According to harmonic transition-state theory on r2SCAN+rVV10//rev-vdW-DF2, the reaction Mo(CH2CHCH2)Cp(CO)2* → Mo(CH2CHCH2)Cp(CO)* + CO* on Mo(110) precovered with 2.9 CH2CHCH2 per nm² (1.75 nm² cell) (remark: the same calculation in rev-vdW-DF2 missed its lab check on clean surfaces' barriers; the layer rearranges into a higher form than its reference, and a lower one may exist; the search may have missed a lower arrangement of the layer; only an estimate, as no saddle converged; may be too fast, as any rise to the separated fragments isn't counted) has a log10(reaction probability per collision from the gas) at 300 °C, site blocking by the layer ignored of 0.0. At the harmonic transition-state theory on optB88-vdW//rev-vdW-DF2 level, the reaction Ru(PhEt)(chd)* → Ru(chd)* + PhEt* on Ru(0001) precovered with 5.0 O per nm² (1.59 nm² cell, PhEt: ethylbenzene, chd: 1,3-cyclohexadiene) (remark: the same calculation in rev-vdW-DF2 missed its lab check on clean surfaces' barriers; any barrier to entering the layer is left out; DFT didn't follow the whole path; the saddle is mainly another motion than the bond's breaking; may be too fast, as any rise to the separated fragments isn't counted) shows a log10(reaction probability per collision from the gas) at 300 °C, site blocking by the layer ignored of 0.0.